Computed values

Task: estimate the PBEsol result for TiNiSi (F-43m) (-1.2% uniaxial strain along [001]).
Answer: strain-induced change in total energy 1.556 meV atom⁻¹ and uniaxial stress (tension positive) -2.814 GPa

Q: What does PBEsol give for marcasite-type RuAs2 (Pnnm) (under biaxial strain of +2% in the (001) plane)?
A: The strain-induced change in total energy is 16.95 meV atom⁻¹ and the average in-plane stress (tensile positive) is 7.974 GPa.

Task: estimate the MACE-MPA-0 (machine-learned potential) result for zinc-blende Sn0.5Ge0.5 (under biaxial strain of +0.8% in the (001) plane).
Answer: strain-induced change in total energy 0.649 meV atom⁻¹ and average in-plane stress (tensile positive) 0.452 GPa

Q: What does PET-MAD-S 1.6 (machine-learned potential) give for hexagonal ZnTe (P6_3mc) (under biaxial strain of -2.4% in the (0001) plane)?
A: The strain-induced change in total energy is 10.97 meV atom⁻¹ and the average in-plane stress (tensile positive) is -2.663 GPa.

Q: What does r2SCAN give for Al (under biaxial strain of -1.5% in the (001) plane) (remark: doubtful: the k-mesh, or the interpolation on it, may be too coarse)?
A: The strain-induced change in total energy is 4.831 meV atom⁻¹ and the average in-plane stress (tensile positive) is -3.047 GPa.

Task: estimate the PBE+D3 result for rock-salt CaSe ((001) plane strained biaxially by +2.4%, remaining dimensions unchanged).
Answer: strain-induced change in total energy 11.04 meV atom⁻¹ and average in-plane stress (tensile positive) 2.717 GPa

Q: What does non-SCC DFTB (tight binding) give for cubic BN (+3.6% axial strain in the [001] direction)?
A: The strain-induced change in total energy is 15.38 meV atom⁻¹ and the uniaxial stress (tension positive) is 21.25 GPa.

Q: What does LDA give for zinc-blende ZnS (under biaxial strain of -1.2% in the (001) plane)?
A: The strain-induced change in total energy is 1.748 meV atom⁻¹ and the average in-plane stress (tensile positive) is -1.265 GPa.

Task: estimate the PET-OMAD-S (machine-learned potential) result for ScAlN2 (P-4m2) (+2% biaxial strain in the (001) plane, other dimensions held).
Answer: strain-induced change in total energy 10.59 meV atom⁻¹ and average in-plane stress (tensile positive) 6.668 GPa

Task: estimate the PBEsol result for InAl2N3 (I-4m2) ((001) plane strained biaxially by -4.5%, remaining dimensions unchanged).
Answer: strain-induced change in total energy 65.19 meV atom⁻¹ and average in-plane stress (tensile positive) -21.17 GPa

Q: What does r2SCAN+D4 give for 2H-SiC (under biaxial strain of +3% in the (0001) plane)?
A: The strain-induced change in total energy is 33.94 meV atom⁻¹ and the average in-plane stress (tensile positive) is 16.88 GPa.

Q: What does PET-OMat-S (machine-learned potential) give for rock-salt SrSe (Fm-3m) (+1.5% biaxial strain in the (001) plane)?
A: The strain-induced change in total energy is 4.086 meV atom⁻¹ and the average in-plane stress (tensile positive) is 1.355 GPa.

Q: What does LDA give for KLiTe (P4/nmm) (+1% axial strain in the [001] direction)?
A: The strain-induced change in total energy is 0.199 meV atom⁻¹ and the uniaxial stress (tension positive) is 0.257 GPa.

Task: estimate the PBE result for B1 NaF (+2% axial strain in the [111] direction).
Answer: strain-induced change in total energy 1.105 meV atom⁻¹ and uniaxial stress (tension positive) 1.379 GPa

Task: estimate the GFN1-xTB (tight binding) result for cubic TiC (under biaxial strain of -0.8% in the (110) plane).
Answer: strain-induced change in total energy 1.903 meV atom⁻¹ and average in-plane stress (tensile positive) -4.053 GPa

Q: What does optB88-vdW give for otavite (CdCO3) (R-3c) (+0.75% axial strain in the [0001] direction)?
A: The strain-induced change in total energy is 0.109 meV atom⁻¹ and the uniaxial stress (tension positive) is 0.386 GPa.

Task: estimate the PBE+SOC result for Ag ([001], [110] shear strain component = +4.5%) (remark: doubtful).
Answer: strain-induced change in total energy 3.189 meV atom⁻¹

Q: What does PET-OMAD-S (machine-learned potential) give for InAl2P2As (I-4m2) (-3% biaxial strain in the (001) plane)?
A: The strain-induced change in total energy is 13.20 meV atom⁻¹ and the average in-plane stress (tensile positive) is -3.211 GPa.

Q: What does MACE-MPA-0 (machine-learned potential) give for rock-salt BaTe (under biaxial strain of -1% in the (001) plane)?
A: The strain-induced change in total energy is 2.291 meV atom⁻¹ and the average in-plane stress (tensile positive) is -0.847 GPa.

Q: What does SevenNet-l3i5 (machine-learned potential) give for fluorite CeO2 (under biaxial strain of +0.75% in the (001) plane)?
A: The strain-induced change in total energy is 1.677 meV atom⁻¹ and the average in-plane stress (tensile positive) is 2.611 GPa.

Task: estimate the PBEsol result for rock-salt LiCl (Fm-3m) (under biaxial strain of +2.4% in the (001) plane).
Answer: strain-induced change in total energy 3.389 meV atom⁻¹ and average in-plane stress (tensile positive) 1.459 GPa

Q: What does PET-OMAD-S (machine-learned potential) give for zinc-blende AlAs (F-43m) (+0.8% uniaxial strain along [001])?
A: The strain-induced change in total energy is 0.318 meV atom⁻¹ and the uniaxial stress (tension positive) is 0.546 GPa.

Q: What does GFN1-xTB (tight binding) give for Pt (Fm-3m) (-3% biaxial strain in the (001) plane)?
A: The strain-induced change in total energy is 3.020 meV atom⁻¹ and the average in-plane stress (tensile positive) is -2.132 GPa.

Task: estimate the PBEsol result for ordered Si0.5Ge0.5 (P-3m1) (+3.6% axial strain along [0001] at fixed cross-section).
Answer: strain-induced change in total energy 15.11 meV atom⁻¹ and uniaxial stress (tension positive) 6.096 GPa

Task: estimate the CHGNet 0.3.0 (machine-learned potential) result for tetragonal CsO2 (I4/mmm) (under biaxial strain of +3% in the (110) plane).
Answer: strain-induced change in total energy 4.401 meV atom⁻¹ and average in-plane stress (tensile positive) 0.756 GPa

Task: estimate the MACE-MPA-0 (machine-learned potential) result for cubic BAs (F-43m) (+0.8% uniaxial strain along [001]).
Answer: strain-induced change in total energy 0.414 meV atom⁻¹ and uniaxial stress (tension positive) 1.193 GPa

Q: What does Tersoff (force field) give for GaN (under biaxial strain of -1.5% in the (0001) plane)?
A: The strain-induced change in total energy is 6.898 meV atom⁻¹ and the average in-plane stress (tensile positive) is -6.581 GPa.

Q: What does GFN1-xTB (tight binding) give for Ir ([001], [110] shear strain component = +1.8%)?
A: The strain-induced change in total energy is 2.201 meV atom⁻¹ and the shear stress is 2.398 GPa.

Task: estimate the PET-OMAD-S (machine-learned potential) result for Mo (Im-3m) (+1.5% shear strain between [110] and [001]).
Answer: strain-induced change in total energy 0.847 meV atom⁻¹ and shear stress 1.155 GPa

Task: estimate the PBE result for ordered AlAs0.5Sb0.5 (P-4m2) (under biaxial strain of -1% in the (001) plane).
Answer: strain-induced change in total energy 1.601 meV atom⁻¹ and average in-plane stress (tensile positive) -0.943 GPa

Task: estimate the PBEsol result for rhombohedral Sb (R-3m) (-1% biaxial strain in the (0001) plane).
Answer: strain-induced change in total energy 1.726 meV atom⁻¹ and average in-plane stress (tensile positive) -0.873 GPa

Q: What does PBE+D3(BJ) give for zinc-blende InP (F-43m) (-1.5% uniaxial strain along [111], other dimensions held)?
A: The strain-induced change in total energy is 2.334 meV atom⁻¹ and the uniaxial stress (tension positive) is -1.889 GPa.